Computed values

Compound  Symmetry  Case  Functional  Remark  m_e* [m_e]
Cd5HgS6  P3m1  -  LDA  -  0.07
Pb2HfTiO6  Pmm2  -2% axial strain in the [010] direction  PBEsol  doubtful  0.99
SiS2  P6_222  -  r²SCAN  -  0.35
ZnSiN2  R3m  -  PBE+D3(BJ)  -  0.23
Y2ScInN4  Pmmm  shear strain of +4.5% between the [100] and [010] directions  LDA  -  0.20
CsRbO  F-43m  -1.5% equibiaxial strain in (001)  r²SCAN  -  0.36
Mg2TiGeO6  R3  -3% equibiaxial strain in (0001)  PBE  doubtful: the differences between the cells may be largely numerical noise or rounding  1.61
Ga3P2As  Imm2  +1.2% axial strain in the [001] direction  PBE  -  0.07